DFT results

At the PBE level, the (001) face of CuAl$_5$ in P2/m (film 13.3 angstroms in thickness) shows a DOS within ~0.2 eV of E$_F$ of 0.379 states/eV per atom.
At the PBEsol level, a neutral missing oxygen atom (site 2 of 4) in LaYTa$_2$O$_8$ in P2 (vs. pure elements, 24 atoms/cell) shows a formation enthalpy of 6.6 eV.
According to PET-OMat-S (machine-learned potential), the (11$\bar{2}$0) face of InGaAsSb in P3m1 (film 6.5 angstroms in thickness) has an E$_{surf}$ of 0.4 J/m².
At the PBEsol level, a neutral missing tellurium atom in Mg$_4$Se$_3$Te in P3m1 (32-atom supercell) shows an average displacement of first-nearest-neighbor atoms away from the defect site of -0.116 Å and a maximum host-atom displacement of 0.944 Å.
At the optB88-vdW level, the (110) face of TiMoN in I4$_1$md (film 4.4 angstroms in thickness) shows a DOS within ~0.2 eV of E$_F$ of 0.963 states/eV per atom.
At the PBEsol level, the (001) face of pyrite-type OsSe$_2$ (film 11.9 angstroms in thickness) shows a conduction band minimum below the vacuum level of 4.7 eV.
At the HSE06@PBE level, Al$_2$PAs in P3m1 shows a calculated maximum bandgap in the neighbourhood of the Fermi energy of 2.319 eV and a calculated HOMO-LUMO gap of 2.319 eV.
According to HSE06, Sn substituting for Ga in AgGaTe2 in I-42d (1 in 8) (remark: doubtful) has a net spin magnetization integrated over the cell of 1 μB.
According to LDA, the (110) face of chalcopyrite CuInSe$_2$ in I$\bar{4}$2d (film 8.2 angstroms in thickness) (remark: doubtful: it includes the strain energy of another functional's geometry) has an E$_{surf}$ of 0.5 J/m².
According to MACE-MPA-0 (machine-learned potential), the (0001) surface of C40 CrSi2 in P6222 (6.4 Å film) has an E$_{surf}$ of 1.7 J/m².
At the PBEsol level, substitutional selenium on the arsenic site in wurtzite BAs in P6$_3$mc (-2% (0001) epitaxial strain, dopant fraction 1/18) (remark: doubtful: it includes the strain energy of another functional's geometry) shows an energy of substitution of 1.8 eV.
According to BLYP, the (0001) face of LuAl$_3$ in P6$_3$/mmc (film 4.6 angstroms in thickness) has a calculated E$_g$ of 0.0 eV. When bulk LuAl3 (Pm-3m) is measured, the band gap is 0 eV (a metal, no gap).
At the LDA level, the (11-20) surface of PtSeTe in P3m1 (7.8 Å film) shows a DOS within ~0.2 eV of E$_F$ of 0.669 states/eV per atom.
According to PET-OMAD-S (machine-learned potential), a neutral missing aluminum atom in AlBNAs in P1 (vs. pure elements, 36 atoms/cell) has a formation enthalpy of -0.5 eV.
According to LDA, substitutional boron on the nitrogen site in Zr$_2$CN in Pmmm (in-plane biaxial strain of +3%, (100) orientation (pseudocubic {110}), 1-in-8 substitution) (remark: doubtful: it includes the strain energy of another functional's geometry) has an energy of substitution of 3.2 eV.
According to r2SCAN, neutral antisite molybdenum on the niobium sublattice in NbWMo in P3m1 (27-atom supercell) has an average displacement of first-nearest-neighbor atoms away from the defect site of -0.020 Å and a maximum host-atom displacement of 0.027 Å.